First-principles data

crystal  space group  system  theory  remark  surface energy [J m-2]
(10-10) Al5GaN6 surface  P31m, #157  9.4 Å film  PET-OMat-S (machine-learned potential)  -  2.25
(100) In5N4As surface  Imm2, #44  5.5 Å film  AM05  doubtful: it includes the strain energy of another functional's geometry  1.01
θ-Al2Cu  I4/mcm  (100) surface, 6.1 Å film  DFT-PBE  -  1.27
SrMg2N2  P-3m1  (11-20) surface, 3.6 Å film  PET-OMAD-S (machine-learned potential)  -  1.27
(11-20) ZrWTi2C4 surface  R-3m, #166  7.8 Å film  r2SCAN+rVV10  doubtful: it includes the strain energy of another functional's geometry  3.56
(100) Ta2W surface  Fmmm, #69  9.7 Å film  EAM (force field)  -  2.52
In3Ga2As4Sb  Imm2  (100) surface, 6.4 Å film  DFT-PBE  -  0.50
(111) K2PtCl6-type Rb2WCl6 surface  -  11.4 Å film  DFT-PBE  doubtful: it includes the strain energy of another functional's geometry  0.06
Li2AuP  P63/mmc  (0001) surface, 11.7 Å film  DFT-PBEsol  doubtful: it includes the strain energy of another functional's geometry  0.45
(11-20) Cd2SSe surface  R3m, #160  6.4 Å film  WC  doubtful: it includes the strain energy of another functional's geometry  0.38
B20 NiSi  P213  (001) surface, 6.8 Å film  DFT-PBEsol  doubtful: it includes the strain energy of another functional's geometry  1.19
(100) Si3C2Ge surface  I-4m2, #119  6.5 Å film  DFT (LDA)  doubtful: it includes the strain energy of another functional's geometry  1.57
AlN  F-43m  (110) surface, 18.6 Å film  PET-OMat-S (machine-learned potential)  -  2.28
(001) YSc2N3 surface  Cmcm, #63  11.7 Å film  DFT-PBEsol  doubtful: it includes the strain energy of another functional's geometry  1.14
(11-20) InGaN2 surface  R-3m, #166  4.7 Å film  MACE-MPA-0+D3(BJ) (machine-learned potential)  -  1.86
(100) Ga2AlP3 surface  I-4m2, #119  7.7 Å film  MACE-MPA-0 (machine-learned potential)  -  0.75